First-principles data

Cs2 F6 Zr1 in Fm-3m by G0W0@r2SCAN => min. Eg^dir (G0W0, r2SCAN start) 11.44 eV, energy difference between the lowest direct and fundamental quasiparticle gaps (G₀W₀, r²SCAN starting point) 0.00 eV
TlMnO2 in P-1 by r2SCAN+U+rVV10 => V/N 16 Å^3/atom
O14 P2 Pb3 W1 Zn3 in P321 by HSE06 => net spin moment 0.0 μ_B/atom
Cl6 Cr1 K2 Li1 in P-3m1 by r2SCAN+U => computed bandgap 3.1 eV
I1 La5 Pb3 in P63/mcm by r2SCAN => ΔEf -1.0 eV per atom
As2 Mn1 O6 in P-31m by r2SCAN+U+rVV10 => ΔEf -1.6 eV per atom
Br6 Li1 V2 in P312 by r2SCAN+U => ΔEf -1.2 eV per atom
Mo1 O3 Sr1 in P21/m by r2SCAN+U => ρ_calc 5.99 g cm⁻³, energy above the convex hull of competing phases -34 meV per atom [lab value: Mo1 O3 Sr1 (cubic perovskite, Pm-3m): density 6.127 g/cm³ (theoretical density)]
Ge1 Mn1 Te3 in C2/m by r2SCAN => V/N 30 Å^3/atom
La1 Ni8 in R-3m by r2SCAN => maximum on-site magnetic moment 0.93 μ_B, magnetization 0.41 T, abs(P(EF)) 64 %, energy gain of the FM state over the most stable alternative spin configuration 18 meV per magnetic atom
Fe1 Te1 in I-4m2 by r2SCAN => computed min. direct gap 0.58 eV
LaF3 in Pnma by r2SCAN => computed bandgap 7.2 eV [lab value: LaF3 (P-3c1): band gap 9.7 eV]